With DFT-PBEsol, we obtain for PbGa3ZnNi4 (#129) a shear modulus of 38 GPa and a Young's modulus of 102 GPa.
With DFT (r2SCAN), we obtain for ThZr2Ge2N (Pmmn) a shear modulus of 85 GPa and a Young's modulus of 213 GPa.
Calculations on AlTaHf2C2 (#194) with DFT (r2SCAN) yield a shear modulus of 130 GPa and a Young's modulus of 315 GPa.
Calculations on ThRa4O6 (#167) with DFT (r2SCAN) yield a shear modulus of 27 GPa and a Young's modulus of 72 GPa.
Calculations on T′-Pr2CuO4 (I4/mmm) with r2SCAN+U+rVV10 yield a shear modulus of 69 GPa and a Young's modulus of 180 GPa.
Calculations on Ta2ZrMgN4 (#164) with DFT (r2SCAN) yield a shear modulus of 176 GPa and a Young's modulus of 434 GPa.
With DFT (r2SCAN), we obtain for Co4Fe3Mn (#229) a shear modulus of 125 GPa and a Young's modulus of 311 GPa.
With DFT (r2SCAN), we obtain for BePo (beryllium polonide) (#186) a shear modulus of 34 GPa and a Young's modulus of 84 GPa.